Simulation summary

low-density non-crystalline InGaZnO4 (mass density 4.75 g/cm³), In atom (bonded to 5 O; 3.67 Å from the defect) at an O vacancy holding one H (charge +1; as H on metal; the missing O was bonded to 2 Ga and 1 Zn; nearest metals Zn at 2.0 Å, Ga at 2.5 Å, Ga at 3.3 Å, In at 3.6 Å and In at 3.7 Å) by r2SCAN (remark: such values missed their lab check, which had only other elements; a learned potential made the glass; includes a lasting rearrangement of the glass) => QCC C_Q for In-115 308 MHz, EFG asymmetry parameter η 0.39